First-principles data

DFT (PBE) gives BaP2O6 (P-31m) a formation enthalpy of -2.3 eV per atom.

hybrid DFT (HSE06) predicts that TlCdO₂Cl (C2/m) has a calculated direct gap Eg^dir of 1.79 eV and an E_hull (compound itself excluded from the hull) of 46 meV atom⁻¹.

r²SCAN+rVV10 predicts that RbLu₂TaO₆ (P2₁/m) has a magnetic moment of 0.0 μ_B/atom.

hybrid DFT (HSE06) predicts that potassium lutetium tetrafluoride (KLuF₄) (P2₁/m) has a calculated direct gap Eg^dir of 9.41 eV.

hybrid DFT (HSE06) gives Tl₂ZnSiSe₄ (I4̄2m) a calculated direct gap Eg^dir of 1.02 eV.

r²SCAN+rVV10 predicts that TlAuSe (Cmcm) has an atomic volume of 28 Å^3/atom.

DFT (r2SCAN) predicts that CaU3O10 (P1) has an atomic volume of 16 Å^3/atom.

DFT (r2SCAN) gives YFe₃Co₂ (P6/mmm) a calculated energy band gap of 0.0 eV.

r²SCAN+rVV10 predicts that Mn₅Fe₂S₈ (Amm2) has a site magnetic moment (max.) of 4.13 μB, a saturation magnetisation μ_0M_s of 0.19 T and an energy by which FM order is favored over the best competing order of -366 meV per magnetic atom.

hybrid DFT (HSE06) predicts that TlLu2AsS2 (P-3m1) has a calculated direct gap Eg^dir of 2.52 eV.

DFT (r2SCAN) gives Zr₃FeAl₃Si₂ (P6̄2m) a crystal density of 5.21 g/cm3, a cohesive energy of 5.29 eV per atom and a DOS(EF) of 0.553 per eV per atom.

r²SCAN+rVV10 gives Ba₂CoTaSe₆ (P3̄m1) an atomic volume of 25 Å^3/atom.